Calculated properties

According to r2SCAN+rVV10, the band of the rock of CH2 bonded to C and N (mixed with the rock of CH3 bonded to C; one mode per cell) at the reacting site before the step (O)2Hf(NEtMe)2* + H2O → (O)2Hf(NEtMe)(OH)* + HNEtMe (earlier: Hf(NEtMe)4 binds at O-H and loses NEtMe as HNEtMe, then the grafted group loses NEtMe as HNEtMe to another O-H) on amorphous SiO2 with 4.1 OH per nm² (1.5 nm² cell) (remark: not checked against measurements; one small patch, and a learned potential made the glass) has an infrared band strength per cell for out-of-plane polarisation of 0.3 km/mol.
According to r2SCAN-D4/SMD//B3LYP-D4, F⁻-mediated splitting of Si(GeH3)3-OH (SiGe model cluster) at its Si–O bond under aqueous conditions (3 extra explicit H2O, [etchant] = 1 M, associative pathway) (remark: this method missed its lab check) has an effective activation Gibbs energy at 25 °C (maximum rise above the lowest preceding minimum, reactants included) of 78.5 kJ mol⁻¹ and a log10 of the per-bond transition state theory rate in s⁻¹ at 25 °C in 1 M etchant of -1.0.
According to rev-vdW-DF2, CH3OH* → CH2OH* + H* on Mo(110) precovered with 12.5 CO/nm² (slab cell with a surface area of 1.12 nm²) (remark: not checked against measurements) has an energy of reaction with all species adsorbed separately of 0.32 eV.
At the PBE0-D3(BJ)//ωB97X-D3(BJ) level, the gas-phase oxidative addition of SiH2Cl2 to Cu(acac) to give Cu(SiH2Cl)(acac)Cl (acac: acetylacetonate) (remark: the same calculation in ωB97M-V missed its lab check on transition metals' reaction enthalpies; a species has a lower, rearranged form; a species is a high-lying triplet, not what would really form) shows a heat of reaction ΔH at 298 K of 107.9 kJ mol⁻¹.
According to HSE06-D3//r2SCAN+rVV10, GaN(0001) with NH2 on three of every four top Ga atoms and NH3 on the fourth, with adsorbed W(CO)6 (molecular adsorbate, areal density 0.95 nm⁻²) (remark: not checked against measurements; the slab has an unscreened polarization field) has an energy of adsorption, negative when adsorption is favorable of -0.51 eV.
At the r2SCAN+rVV10 level, a gain peak (mostly the umbrella of CH3 bonded to C) in the infrared difference spectrum (after less before, reacting groups only, field normal to the surface, 20 cm-1 line width) of the step Pt(MeCp)Me3 → Pt(MeCp)Me2* + Me* on clean Ir(111) (1.0 nm² per periodic cell) (remark: such values missed their lab check in r2SCAN+rVV10; other bonds also changed, which the equation doesn't show; the product may have lower forms) shows a wave number (harmonic) of 1360 cm-1.
According to r2SCAN meta-GGA, substitutional carbon on the silicon site in the vicinity of the polar-face 4H-SiC/SiO2 interface (2.1 Å into the amorphous SiO2 from interface 1, the Si face, (0001), of 4H-SiC against SiO2, at a site bonded to 4 O, Fermi level at the VBM of 4H-SiC, against graphite and Si) (remark: one site in one model; includes a wider rearrangement of the stack; not checked against measurements) has a formation energy of the 0 charge state of 6.72 eV.
At the RPBE level, S diffusion along the (11-22)[1-100] symmetric tilt grain boundary in hcp Ru (remark: the same calculation in r2SCAN missed its lab check) shows a vacancy-mediated migration barrier of substitutional S on Ru sites along [1-100], as an S–vacancy pair of 2.21 eV, a vacancy-mediated migration barrier of substitutional S on Ru sites along [11-2-3], as an S–vacancy pair of 1.85 eV, a barrier to sulfur migration by an interstitial or interstitialcy mechanism along [1-100] of 2.36 eV and a barrier to sulfur migration by an interstitial or interstitialcy mechanism along [11-2-3] of 1.78 eV.